Computed values

A Mg–Si defect pair (MgHf–SiHf) in polar orthorhombic hafnium oxide in #29 (charge -3, spin 1/2, about C1 symmetry, nucleus: Si with 3 O at 1.67 to 1.70 Å, part of the defect and with the most spin) was studied in PBEsol on HSE06 geometries (remark: the electron may be partly the host's own), where its net unpaired spin inside the atomic Voronoi polyhedron equals 0.562 electrons.